formula; space group; theory; net spin moment [μB per atom]
cubic In4SnS4; Pa-3; HSEsol; 0.00
CaZn3O4; Pmn21; DFT (r2SCAN); 0.00